Simulation summary

melt-quenched amorphous InGaZnO4 (quench rate 3 K/ps), Zn atom (bonded to 4 O; 3.18 Å from the defect) at an O vacancy (charge +2; the missing O was bonded to 2 In and 1 Ga; nearest metals In at 2.5 Å, In at 2.6 Å, Ga at 2.6 Å, Ga at 3.2 Å and Zn at 3.2 Å) / r²SCAN (remark: such values missed their lab check; a learned potential made the glass) / quadrupole coupling C_Q of ⁶⁷Zn: -19.0 MHz / field-gradient asymmetry η: 0.63